Calculated properties

- Cs2ZnSeSO6 [R-3m]: PBEsol electron effective mass 0.55 m₀
- Sr<sub>2</sub>SnPbO<sub>6</sub> [I4/m, no. 87]: SevenNet-0 (machine-learned potential) (remark: without LO-TO splitting) highest phonon wavenumber at q = 0 (without LO–TO splitting) 657 1/cm